Computed values

Formula & Space group & System & experiment & Theory & Remark & CBM depth below vacuum [eV] \\
\hline
ordered Hf0.5Zr0.5Se2 & C2/m & nanosheet, 1 monolayer & - & HSE06 hybrid DFT & - & 4.9 \\
ordered Sn0.5Ge0.5S & Pmc21 & nanosheet, 1 monolayer & - & DFT (PBEsol) & doubtful & 3.7 \\
1T-platinum(IV) selenide & - & nanosheet, number of layers: 2 & - & r2SCAN meta-GGA & - & 4.7 \\
silicon(IV) oxide (SiO2) & Pna21 & (100) surface plane, 5.1-Å-thick slab & SiO2 (phase not stated): electron affinity = 0.9 eV & RPBE & - & 2.5 \\
InScSe3 & P63/mmc & (11-20) surface plane, 8.6-Å-thick slab & - & DFT (PBE) & - & 4.2 \\
Sr2ZrTiO6 & I4/m & (100) surface, 11.2 Å film & - & r2SCAN+D3(BJ) & - & 2.9 \\
Cd2PI & R3m & (11-20) surface plane, 4.3-Å-thick slab & - & PBE+D3 & - & 3.2 \\
ordered Ge0.5Si0.5O2 & P2/c & (001) surface plane, 4.7-Å-thick slab & - & DFT (PBE) & - & 4.3 \\
ordered In0.2Ga0.8P0.6As0.4 & R3m & (11-20) surface plane, 4.0-Å-thick slab & - & DFT (PBE) & - & 3.7 \\
SnBiSbTe4 & R3m & sheet, 2 layers & - & r2SCAN+rVV10 & doubtful & 4.3 \\
hexagonal zinc metatitanate & - & (0001) surface plane, 4.6-Å-thick slab & - & PW91 & - & 3.3 \\
ordered In0.125Ga0.875Se0.625S0.375 & - & nanosheet & - & DFT (PBE) & - & 4.2 \\